Simulation summary

VCrB2 in Amm2 by r2SCAN → minimum optical phonon frequency ω_min at the Γ point (imaginary modes negative) 268.8 cm-1
Pt6AuSb in Fm-3m by HISS → minimum optical phonon frequency ω_min at the Γ point (imaginary modes negative) -26.89 cm-1
GePb3C3Sn in Amm2 by PBEsol → minimum optical phonon frequency ω_min at the Γ point (imaginary modes negative) 28.10 cm-1
Sc2PN in P4/mmm, at 1.5 gigapascals by PET-OMat-S (machine-learned potential) → minimum optical phonon frequency ω_min at the Γ point (imaginary modes negative) -224.1 cm-1